{"formula": "amorphous InGaZnO4 of low density (5.24 g/cm³)", "case": "In atom (with a share of the trapped electrons; neighbours O at 2.11, 2.15 and 2.17 Å; nearest metal Ga at 2.61 Å; 3.44 Å from the defect) at an O vacancy holding one H (charge -1; as H on metal; the missing O was bonded to 2 Ga and 1 Zn; nearest metals Ga at 1.7 Å, Ga at 1.8 Å, Zn at 3.1 Å, Zn at 3.3 Å and In at 3.4 Å)", "xc": "r2SCAN", "remark": "not checked against measurements; a learned potential made the glass; metals trap two of the electrons, and in HSE06 such forms are almost never as stable as charge +1; without the cell's charged background, about 0.2 eV higher per unit of positive charge; with the core hole its sign may differ", "initial-state In 1s binding-energy shift (relative to its element's mean in the defect-free film) [eV]": 0.34, "initial-state In 1s binding-energy shift (relative to the same atom without the defect) [eV]": -0.22}